Simulation summary

crystal  space group  system  method  remark  result
surface reaction CH3C(CH2)C(CH3)CH2O(ads) + O(ads) → CH3C(CH2)C(CH3)CHO(ads) + OH(ads) on Ru(10-15)  -  -  harmonic transition-state theory on optB88-vdW//rev-vdW-DF2  the same calculation in rev-vdW-DF2 missed its lab check on barriers  log10 of the forward rate constant in s⁻¹ (200 °C, per site at unit coverages) -5.4; log10 of the forward rate constant in s⁻¹ (300 °C, per site at unit coverages) -2.3; log10 of the forward rate constant in s⁻¹ (400 °C, per site at unit coverages) -0.1; log10 of the backward rate constant in s⁻¹ (300 °C, per site at unit coverages) -5.8
YNiAl3  Pnma  r2SCAN structure, axes b < a < c  r²SCAN with spin–orbit coupling + Boltzmann transport with a constant mean free path  the same calculation in r2SCAN missed its lab check; a component's sign depends on the scattering that is assumed; so anisotropic that a polycrystal's value can lie far from the mean  ordinary weak-field Hall coefficient at 295 K (negative if electron-like) (field along a) 2.63 ×10⁻¹⁰ m³/C; ordinary weak-field Hall coefficient at 295 K (negative if electron-like) (field along b) 6.49 ×10⁻¹⁰ m³/C; ordinary weak-field Hall coefficient at 295 K (negative if electron-like) (field along c) -0.483 ×10⁻¹⁰ m³/C; ordinary weak-field Hall coefficient at 295 K (negative if electron-like) (averaged over directions) 2.88 ×10⁻¹⁰ m³/C
added nitrogen atom in amorphous Ta36Si14N50  -  mean over cells, at the highest saddle of the easiest endless path  r²SCAN  a learned potential made the glass  distance from N to the nearest host atom 1.86 Å; coordination number of N 4
Mg_5 cluster on the clean α-Al2O3(0001) surface  -  without surface reaction  rev-vdW-DF2  the same calculation in r2SCAN+rVV10 missed its lab check  energy of the heaped or upright form less the flat-lying form 0.40 eV
silanol-terminated SiO2 (α-cristobalite, (101) face) with 4.9 single ≡Si–OH sites per nm²  -  C atom (in C7H12HfNO; bonded to H, 2 C and Hf; one of 5 alike) of the adsorbed product of the step O-Hf(C5H5)(NMe2)2* + H2O → O-Hf(C5H5)(NMe2)(OH)* + HNMe2 (earlier: HfCp(NMe2)3 binds at O-H and loses NMe2 as HNMe2), adsorbate coverage of 0.61 per nm²  PBEsol ΔSCF on r²SCAN+rVV10 geometries  its lab check passed, but had no case like this; the product may have lower forms  core-level C 1s binding energy (from the vacuum level of the adsorbate-free surface, calibrated to one measured line) 290.31 eV
AlN(10-10) passivated with one NH2 group on every outermost Al and one H atom on every outermost N  -  band of the C-H stretch of CH2 bonded to C and N (the highest in wavenumber of 3 such; one mode per cell) at the reacting site after the step N-H* + Hf(NEtMe)4 → N-Hf(NEtMe)3* + HNEtMe, cell area 0.9 nm²  GGA-PBEsol  not checked against measurements; the product may have lower forms; rough, from few k-points  infrared intensity (per cell, summed over both in-plane directions) 11 km/mol
Ti-doped m-HfO2 (P21/c), 12.5 cat% Ti  -  0 GPa, Hf28Ti4O64 quasirandom supercell, single configuration  GGA-PBEsol  not checked against measurements  shortest edge of the pseudocubic cell 5.059 Å; middle edge of the pseudocubic cell 5.143 Å; longest edge of the pseudocubic cell 5.247 Å
TiN  Fm-3m  ledge along [011] on the (100)-oriented surface, non-reconstructed, one atomic layer in height  LDA on rescaled PBEsol geometries  the same calculation in r2SCAN+rVV10 missed its lab check  ratio of step energies (this one's per length to that of the step along [010]) 1.49; step formation energy per length (extrapolated to an isolated step from terraces 4.5 to 13.4 Å wide) 378.5 meV/Å
the reaction cyclo[CH(SiI)CHCHCHCH]* → (Cp)* + SiI* on Sc/Si-terminated ScSi(010) (axes c < a < b)  -  -  rev-vdW-DF2  not checked against measurements; the program warned about an electronic state  reaction energy (each species adsorbed separately) -2.09 eV
crystalline Os(C5H5)2  -  molecular crystal, space group Pnma, 4 formula units per primitive cell, hypothetical packing copied from the Ru analogue  r²SCAN-D4//rev-vdW-DF2  the same calculation in rev-vdW-DF2 missed its lab check on differences between like compounds  static sublimation energy (no vibrations) 88.1 kJ/mol; sublimation enthalpy at 298 K 81.8 kJ/mol; D4 dispersion part of the static sublimation energy 51.2 kJ/mol
gas-phase dissociation Cu(OEt) → Cu + OEt  -  -  CCSD(T)//ωB97X-D3(BJ)  not checked against measurements; a structure keeps a stray imaginary mode  bond dissociation energy at 0 K 2.73 eV
InGaZnO4 (amorphous, low density, 5.53 g/cm³)  -  Zn atom (bonded to 3 O at 1.82 to 2.06 Å), pristine structure from quench run 2  r²SCAN  such values missed their lab check; a learned potential made the glass  quadrupole coupling C_Q of ⁶⁷Zn -50.0 MHz; field-gradient asymmetry η 0.88